At the PBEsol on r2SCAN+rVV10 geometries level, perovskite BaZrO₃:Sn (2 Sn_Zr per 8 f.u.) (unstressed P4/mmm structure, one quasi-random configuration, a ≤ b ≤ c in pseudocubic notation) (remark: not checked against measurements; its symmetry isn't settled) shows an average BEC of Zr along a of 5.97 e, a ⟨Z*_bb⟩ of Zr of 5.97 e, an average Born effective charge of Zr along the c axis of 6.10 e, an average BEC of O along a of -2.80 e, a ⟨Z*_bb⟩ of O of -2.80 e and an average Born effective charge of O along the c axis of -2.82 e.
According to PBEsol on r2SCAN+rVV10 geometries, perovskite BaTiO₃:Ca,Zr (6 Ca_Ba + 6 Zr_Ti per 8 f.u.) (one SQS realization, cell and ions fully relaxed at 0 GPa, Cc, axes a_pc ≤ b_pc ≤ c_pc) (remark: not checked against measurements) has an average BEC of Zr along a of 5.93 e, a ⟨Z*_bb⟩ of Zr of 5.93 e, an average Born effective charge of Zr along the c axis of 5.87 e, an average BEC of Ti along a of 5.75 e, a ⟨Z*_bb⟩ of Ti of 5.75 e and an average Born effective charge of Ti along the c axis of 5.15 e.